Simulation summary

formula; symmetry; system; functional; substitution energy [eV]
Ti5Pt3; P-4m2, #115; Cu(Pt) (12-fold site), 1/12 substitution; r²SCAN; 2.23